DFT results

We ran transition-state theory on rev-vdW-DF2//r2SCAN+rVV10 on tetrakis(dimethylamido)hafnium adsorbed on a full inhibitor layer of butylphosphonic acid (bound by BuPO3H2 + OH* → PC4H10O3* + H2O; 4.7 per nm²) on amorphous Ta2O5 with 4.7 OH per nm² (1.27 nm² cell, gas at 10 Pa) (remark: not checked against measurements; one patch of a glass that a learned potential made; the slab has a lower form; with estimated vibrations) and found that its log10 of the equilibrium fractional coverage by the intact molecule, ignoring reactions (250 °C) is -10.0.

When the first transition state in the aqueous cleavage of the Si-Cl bond of SiCl2(OH)-Cl by water (3 further explicit waters, in pure water, associative path; at this point: Si-O forms) is calculated with B3LYP-D4/C-PCM, the Si-Cl distance (bond to the leaving group) is 2.077 Å, the magnitude of the imaginary frequency is 155 cm-1, the Si-O distance (forming bond) is 2.366 Å and the angle between the forming bond and the bond to the leaving group is 80 degrees.

When scission of surface-bound CoH(PF3)2 into surface-bound CoH(PF3) and PF3 on the Co/Si termination of CoSi(100) is calculated with harmonic transition-state theory on optB88-vdW//rev-vdW-DF2 (remark: the same calculation in rev-vdW-DF2 missed its lab check on barriers), the log10 of the forward rate constant in s⁻¹ (200 °C) is 4.4, the log10 of the forward rate constant in s⁻¹ (300 °C) is 5.8, the log10 of the forward rate constant in s⁻¹ (400 °C) is 6.9 and the log10 of the backward rate constant in s⁻¹ (300 °C, per site at unit coverages) is 3.0.

We ran ωB97M-V//ωB97X-D3(BJ) on P(NH2)⁺ formation from gas-phase PH(NH2) (e⁻ + PH(NH2) → P(NH2)⁺ + H + 2e⁻) (remark: not checked against measurements; a structure keeps a stray imaginary mode) and found that its thermochemical threshold energy at 0 K is 10.64 eV.

When an unsupported (011) nanosheet comprising 12 cationic layers of orthorhombic Pca21-HfO2 (polarization along c, 1 OH⁻ adsorbed on the positive surface and 1 H⁺ on the negative surface per 37 Å² cell) is calculated with r2SCAN+rVV10 (remark: not checked against measurements), the mean bond length of O bound to 2 cations (at the polarization's negative face) is 2.05 Å, the mean Bader charge of O bound to 2 cations (at the polarization's negative face) is -1.31 e, the mean bond length of O bound to 3 cations (at the polarization's negative face) is 2.11 Å, the mean Bader charge of O bound to 3 cations (at the polarization's negative face) is -1.31 e, the mean bond length of OH bound to 2 cations (at the polarization's negative face) is 2.19 Å and the mean Bader charge of OH bound to 2 cations (at the polarization's negative face) is -0.71 e.

We ran harmonic transition-state theory on RPBE//rev-vdW-DF2 on the conversion of adsorbed CCC(CH3)CO and adsorbed oxygen into adsorbed CCC(CH2)CO and adsorbed OH on Ru(10-15) and found that its log10 of the forward rate constant in s⁻¹ (200 °C, per site at unit coverages) is -4.5, its log10 of the forward rate constant in s⁻¹ (300 °C, per site at unit coverages) is -1.7, its log10 of the forward rate constant in s⁻¹ (400 °C, per site at unit coverages) is 0.4 and its log10 of the backward rate constant in s⁻¹ (300 °C, per site at unit coverages) is 3.5.

We ran r2SCAN+rVV10 on wurtzite GaN with Zn on 8.33% of the cation sites and Si on 8.33% of the cation sites ((0001) film at 0% biaxial strain, one quasi-random Ga40Zn4Si4N48 cell) and found that its mean Born effective charge of N (perpendicular to c) is -2.63 e and its mean Born effective charge of N (along c) is -2.76 e.

When a coherent rutile TiO2/HfO2 multilayer with periodic (100) stacking (2 and 2 cation planes in turn, stress-free, space group Pc, the ideal rutile cell's axes, single domain at 0 K and fixed strain) is calculated with DFT-PBEsol (remark: the same calculation in r2SCAN+rVV10 missed its lab check; the cell is polar, so this may be a frozen ferroelectric's response; undoped rutile TiO2 comes out much too soft), the permittivity between fields of ±1 MV/cm (normal to the layers) is 37.8, the polarization induced by 1 MV/cm (normal to the layers) is 3.26 μC/cm² and the energy density stored at 1 MV/cm (normal to the layers) is 1.62 J/cm³.

We ran rev-vdW-DF2 on r2SCAN+rVV10 geometries on the reaction Si-O + H2S → Si-SH + H-O of one molecule with one Si-O bond in a-SiO2 (at one Si–O–Si linkage of 128°, 1.64 Å breaking bond selected for a low-energy final state, target Si bonded to 4 O, leaving O to 2 Si) (remark: barely checked against measurements; a learned potential made the glass; probably about 0.2 eV too low, to judge by coupled cluster on molecules) and found that its transition-state energy (relative to the free gas and the empty glass) is 0.98 eV and its activation barrier (from the molecule's lowest state beside the bond) is 1.28 eV.

We ran r2SCAN+rVV10 on the reaction MoO2Cl2 → MoOCl* + O* + Cl* (in which further bonds part too) on Mo (110), bare (slab cell with a surface area of 1.12 nm²) (remark: a structure isn't fully relaxed; other bonds change too) and found that its Bader charge of the reacting O atom at the transition state is -1.16 e.

We ran DFT-HSE06 on the W interstitial (W_i) in zinc-blende SiGe (ordered compound, not a random alloy, M_tot(q = +1) = 1 μB, M_tot(q = 0) = 0 μB) (remark: from an extrapolated curve; such barriers missed their lab check, and real ones can be far lower) and found that its classical capture barrier from the configuration-coordinate curves (hole capture at charge 0) is 0.14 eV.

We ran DFT-r2SCAN on migration of the Ti vacancy in Ti5Si3 (pentatitanium trisilicide) [P6_3/mcm] (diffusion of a constituent element) (remark: not checked against measurements; activation energies built on it missed their lab check) and found that its migration barrier (along [001]) is 2.87 eV and its upper bound on the migration barrier (in all three dimensions) is 3.16 eV.